Computed values

| compound | space group | case | theory | remark | result |
|---|---|---|---|---|---|
| trigonal GePb10Sn | P3m1 | - | DFT (PBEsol) | - | bulk modulus 33 GPa |
| Bi2RuFeO6 | Cm | - | HSEsol | - | max. atomic spin moment m_s 4.202 μ_B |
| tetragonal Al4LuNb2 | I4/mmm | - | MACE-MPA-0 (machine-learned potential) | - | cell volume per atom 18.2 Å3/atom |
| Ca3RuFe2O9 | P4/mmm | on the lattice of Sr3RuFe2O9 | hybrid DFT (HSE06) | doubtful: the cells may be in different spin or electronic states, so their differences needn't come from the stated change | magnetic moment per atom 0.64 μB per atom |
| trigonal Br6HfLi2 | P-31m | - | MACE-MPA-0+D3(BJ) (machine-learned potential) | - | heat of formation -1.80 eV per atom |
| ZrTi3B2 | Cm | - | HISS | - | near-Fermi-level density of states (DOS, window half-width ≈ 0.4 eV) 0.462 states/eV per atom |
| tetragonal AlAs2Cu2Hf2Si | P-4m2 | - | mBEEF | - | heat of formation -0.53 eV per atom |
| monoclinic C8H10Sb2 | P21/c | - | r2SCAN+D3(BJ) | - | avg. 1NN shell distance (Sb site) 2.071 Å |
| YVSe4 | I41/a | - | PET-OMAD-S (machine-learned potential) | without LO-TO splitting | highest Γ-point phonon frequency 343 cm⁻¹ |
| Mg2AgAlTe4 | I-42m | -1.5% biaxial strain in the (100) plane | DSH | - | calculated VBM–CBM gap 2.97 eV |
| monoclinic C22H12S2 | P21 | - | rMS-RPBEl | - | m_e* 2.30 mₑ |
| rhombohedral AlGaO3 | R3m | - | MACE-MPA-0 (machine-learned potential) | - | heat of formation -2.55 eV per atom |
| monoclinic Au3Co3Fe | Cm | - | hybrid DFT (HSE06) | - | magnetic moment per atom 1.35 μB per atom |
| Li2Ga2SiS6 | Cc | - | hybrid DFT (HSE06) | - | Debye temperature derived from elastic moduli 339.6 K |
| CdI2-type S2Si | P-3m1 | at 8 GPa | M06-2X | - | calculated minimum direct energy gap 5.195 eV |
| Nb2VPt | P42/mmc | spins alternating (110) planes | DFT (PBEsol) | - | near-Fermi-level density of states (DOS, window half-width ≈ 0.4 eV) 1.172 states/eV per atom; spin polarization near the Fermi level 4.38 %; energy relative to the ferromagnetically initialized configuration 4.91 meV per V atom |